Computed values

- amorphous SiO₂ with 4.1 OH/nm², reaction WF6 → WF5* + F* (opening one of the surface's Si-O bonds), 1.45 nm² cell: optB88-vdW//r²SCAN+rVV10 (remark: r2SCAN+rVV10 missed its lab check on barriers; one patch of a glass that a learned potential made; the slab has a lower form) surface reaction barrier starting from the adsorbed state 1.04 eV, ΔE‡ relative to the separated reactants 0.39 eV
- a-Si₃N₄ surface bearing 4.3 NH₂ groups and 4.3 NH groups per nm², reaction AsH3 → AsH2* + H* (with the H going to the surface's N, opening one of the surface's Si-N bonds), 1.16 nm² cell: r²SCAN+rVV10 (remark: this method missed its lab check on barriers; its edge-sharing tetrahedra may be unusually reactive; one patch of a glass that a learned potential made; the slab has a lower form) surface reaction barrier starting from the adsorbed state 1.08 eV, ΔE‡ relative to the separated reactants 0.69 eV